Cu<sub>2</sub>SiSe<sub>3</sub> in Cc, #9 by r2SCAN+D4 -> volumetric mass density 5.32 g cm⁻³, formation energy with respect to competing phases 17 meV atom⁻¹; vs experimental value: density 5.15 g/cm³ (β, monoclinic)
ZnBa<sub>2</sub>N<sub>2</sub> in I4/mmm, #139 by DFT (r2SCAN) -> volumetric mass density 5.43 g cm⁻³, formation energy with respect to competing phases -63 meV atom⁻¹, E<sub>coh</sub> per atom 3.64 eV/atom
ZnMnF6 in R-3 by r2SCAN+U -> volumetric mass density 4.16 g cm⁻³, formation energy with respect to competing phases -81 meV atom⁻¹
Sr2Mo3O8 in P63mc by r2SCAN+U -> volumetric mass density 5.57 g cm⁻³, formation energy with respect to competing phases 214 meV atom⁻¹
AgHf in P4/nmm, #129 by DFT (r2SCAN) -> volumetric mass density 12.31 g cm⁻³, formation energy with respect to competing phases -31 meV atom⁻¹, E<sub>coh</sub> per atom 4.73 eV/atom, DOS at the Fermi level 0.53 per eV per atom
Ti<sub>8</sub>N<sub>2</sub>H in C2/m, #12 by DFT (r2SCAN) -> volumetric mass density 4.72 g cm⁻³, formation energy with respect to competing phases 50 meV atom⁻¹, E<sub>coh</sub> per atom 5.30 eV/atom, DOS at the Fermi level 0.65 per eV per atom
L12 Pd<sub>3</sub>Fe in Pm-3m, #221 by DFT (r2SCAN) -> volumetric mass density 10.83 g cm⁻³, formation energy with respect to competing phases 2 meV atom⁻¹, E<sub>coh</sub> per atom 4.40 eV/atom, DOS at the Fermi level 0.46 per eV per atom
MgBi<sub>3</sub>O<sub>7</sub> in Pnma, #62 by DFT (r2SCAN) -> volumetric mass density 8.67 g cm⁻³, formation energy with respect to competing phases 138 meV atom⁻¹, E<sub>coh</sub> per atom 3.89 eV/atom, DOS at the Fermi level 0.37 per eV per atom
Nb<sub>3</sub>Si<sub>2</sub> in P4/mbm, #127 by r2SCAN+rVV10 -> volumetric mass density 7.05 g cm⁻³, formation energy with respect to competing phases 16 meV atom⁻¹, E<sub>coh</sub> per atom 6.71 eV/atom, DOS at the Fermi level 0.66 per eV per atom
WRh in Pmma by DFT (PBEsol) -> volumetric mass density 16.49 g cm⁻³, formation energy with respect to competing phases 27 meV atom⁻¹, DOS at the Fermi level 0.69 per eV per atom
La10Sn4O3 in I4/mmm by DFT (PBEsol) -> volumetric mass density 7.09 g cm⁻³, formation energy with respect to competing phases 27 meV atom⁻¹, DOS at the Fermi level 0.89 per eV per atom
rh-In<sub>2</sub>O<sub>3</sub> by DFT (r2SCAN) -> volumetric mass density 7.23 g cm⁻³, formation energy with respect to competing phases 21 meV atom⁻¹, E<sub>coh</sub> per atom 4.49 eV/atom; vs experimental value: density 7.3115 g/cm³ (α, corundum); In2O3 (cubic, Ia-3): cohesive energy 2152 kJ/mol (atomization energy at 0 K)